Crystal & System & Functional & Remark & IR band intensity per simulation cell (electric field along the surface normal) [km/mol] \\
\hline
α-cristobalite SiO2(101) with 4.9 single silanols per nm² & band of the O-H stretch of weakly hydrogen-bonded OH bonded to Si (the higher in wavenumber of 2 such; one mode per cell) at the reacting site before the step O-HfBr3* + NH3 → O-HfBr2(NH2)* + HBr (earlier: HfBr4 binds at O-H and loses Br as HBr), 1.6 nm² cell & rev-vdW-DF2 & not checked against measurements & 1.9 \\